Simulation summary

Q: What does transition-state theory on HSE06-D3(BJ)//r²SCAN+rVV10 give for the reaction O-H* + Ru(acac)3 → O-Ru(acac)2* + Hacac (Ru(acac)3 = tris(acetylacetonato)ruthenium) at a full inhibitor layer of (dimethylamino)trimethylsilane (bound by SiMe3(NMe2) + H* → SiC3H9* + C2H7N; 0.7 per nm²) on methylated a-SiO₂ (SiOCH model) with 2.8 Si-CH₃ and 1.4 OH per nm² (supercell area 1.45 nm², p_gas = 10 Pa) (remark: not checked against measurements; an unconfirmed saddle; crowded by its periodic images; one patch of a glass that a learned potential made; the slab may have a lower form; with estimated vibrations)?
A: The Arrhenius activation energy of the surface reaction starting from the adsorbed state at 250 °C is 1.75 eV and the log10 k_fwd (k_fwd in s⁻¹, adsorbed reactant) at 250 °C is -6.6.